First-principles data

Task: estimate the rSCAN result for a (100) slab of monoclinic ordered Ge₀.₂Si₀.₈ (#12) (H-terminated 11.3 Å slab).
Answer: ionization potential 5.0 eV

Q: What does PBE give for a (11-20) slab of trigonal C₃GePb₄ (#156) (5.9 Å thin film)?
A: The work function is 3.5 eV.

Task: estimate the r²SCAN result for a (11-20) slab of trigonal ordered Cd₀.₅Zn₀.₅S₀.₅Se₀.₅ (#156) (8.2 Å thin film).
Answer: ionization potential 6.2 eV

Task: estimate the MACE-MPA-0 (machine-learned potential) result for tetragonal ruthenium nickel silicide (RuNiSi₄) (#123) (remark: doubtful: it relaxed to a cell whose proportions differ from the given one's by over 8%).
Answer: bulk modulus 168 GPa

Task: estimate the MACE-MPA-0+D3(BJ) (machine-learned potential) result for an ultrathin sheet of monoclinic ordered W₀.₅Mo₀.₅SSe (#8) (number of layers: 1).
Answer: cleavage energy 0.5 J/m2

Experimentally, KF (Fm-3m) has an ionisation energy of 10.44 eV (photoelectric threshold).
Q: What does PBE+D3 give for a (001) slab of cubic potassium fluoride (KF) (#225) (5.4 Å thin film)?
A: The ionization potential is 5.8 eV.

Task: estimate the r²SCAN result for monoclinic ordered In₀.₅Al₀.₅As₀.₂₅Sb₀.₇₅ (#6).
Answer: lattice constant a 8.879 Å, lattice constant b 4.415 Å and lattice constant c 12.41 Å

Task: estimate the PBEsol result for the (010) surface of SnGeSi4 (Imm2) (6.0 Å film, hydrogen-capped).
Answer: electron affinity 3.6 eV

Task: estimate the PBEsol result for a Ge-on-P substitution (GeP) in cubic Ca₃Cl₃P (1 in every 4 substituted) (remark: doubtful: it includes the strain energy of another functional's geometry).
Answer: substitution energy 2.9 eV

Task: estimate the revPBE+D3(BJ) result for a (010) slab of orthorhombic ordered Ba₀.₅Sr₀.₅ (#65) (10.1 Å thin film).
Answer: work function 2.5 eV

Q: What does r²SCAN give for tetragonal ordered Si₀.₅Ge₂.₅N₄ (#82)?
A: The calculated widest gap near the Fermi level is 2.573 eV and the calculated gap between filled and empty levels is 2.573 eV.

Task: estimate the MACE-MPA-0+D3(BJ) (machine-learned potential) result for monoclinic ordered Mg₀.₅Zn₀.₅Cl₂ (#12).
Answer: volume 22 Å³/atom

Q: What does r²SCAN give for a (100) slab of tetragonal BGeLiO₄ (#82) (9.0 Å thin film)?
A: The ionization potential is 7.5 eV.

Task: estimate the PBEsol result for a neutral Si vacancy (site 3 of 3) in Ti2Si3C5 (R3m) (40-atom cell) (remark: doubtful: the cell, or its vacuum, may be too small for this result).
Answer: mean outward shift of the defect site's first shell of neighbours 0.261 Å and largest shift of a host atom 1.190 Å

Q: What does PBE give for a (010) slab of orthorhombic silver selenide (Ag₂Se) (#63) (3.9 Å thin film)?
A: The electron affinity is 3.7 eV.

Q: What does PBE give for a neutral Pd-on-Pt antisite defect (PdPt) in orthorhombic platinum palladium silicide (PtPdSi₂) (#31) (32-atom simulation cell)?
A: The density of states within about 0.4 eV of the Fermi level is 0.280 states/eV per atom.

Task: estimate the r²SCAN result for a (101) slab of tetragonal PtS (18.3 Å thin film).
Answer: ionization potential 5.7 eV

Experiment gives Ni (Fm-3m) a mean surface energy of 2.28 J/m² (crystal-vapor).
Task: estimate the EAM (force field) result for a (111) slab of cubic Ni (#225) (8.1 Å thin film).
Answer: surface energy 1.8 J/m2

In experiments on Cl3Cr (R-3), a = 6 Å (FeCl3 type). In experiments on Cl3Cr (phase not stated), the density is 2.8 g/cm³.
Task: estimate the r²SCAN+rVV10 result for rhombohedral Cl₃Cr (#148).
Answer: lattice constant a 5.960 Å, lattice constant c 17.23 Å, density 2.975 g/cm³, mean distance to the nearest neighbour 2.345 Å and mean spacing of the layers 5.745 Å

Task: estimate the PBEsol+D3(BJ) result for an ultrathin sheet of tetragonal CGe₂O₂ (#119) (number of layers: 1) (remark: doubtful).
Answer: hole mass (harmonic mean over directions) 0.627 m_e

Task: estimate the LDA result for a (010) slab of orthorhombic ordered Ta₀.₅Nb₀.₅WO₄ (#65) (3.5 Å thin film).
Answer: calculated band gap 0.0 eV

Task: estimate the PBE result for the (110) surface of Fe2CoPd (P4/mmm) (7.6 Å film) (remark: doubtful).
Answer: spin polarisation near the Fermi level -56.69 %

Task: estimate the PBE result for monoclinic ClSe₈ (#5) (dopants far apart) (remark: doubtful).
Answer: interaction energy of the pair (negative for attraction) -0.751 eV

Q: What does PET-MAD-S 1.6 (machine-learned potential) give for orthorhombic sodium bismuth sulfide (NaBiS₂) (#43)?
A: The formation energy is -0.9 eV/atom.